GaN, Cd–vacancy defect pair (Cd_Ga–Va_N), total magnetic moment 0 μB for q = +2 and 1 μB for q = +1 by DD-r2SCAN (remark: one charge is never the lowest (negative U); such values missed their lab check) -> E_rel (q = +2, from the q = +1 geometry) 0.81 eV, S (q = +2, from the q = +1 geometry) 43, effective phonon energy at charge +2, +2/+1 configuration coordinate 16 meV, E_rel (q = +1, from the q = +2 geometry) 0.93 eV, S (q = +1, from the q = +2 geometry) 45, effective phonon energy at charge +1, +2/+1 configuration coordinate 18 meV
gas-phase reaction Hf(CH3O)3Cp + SiH(OSiH3)3 → Hf(Si(OSiH3)3)(CH3O)2Cp + CH3OH, second reactant: a molecular model of a hydride; surface modeled: silica by ωB97X-D3(BJ) -> Hf–O bond distance (reacting bond, first reactant) 1.94 Å, Mayer bond index for the Hf-O bond that reacts in the first reactant 1.02, q(Hf) (Hirshfeld, reactant 1) 0.73 e, length of the hydrogen–silicon bond that reacts in the second reactant 1.47 Å, Mayer bond order of the reacting H-Si bond in the second reactant 0.97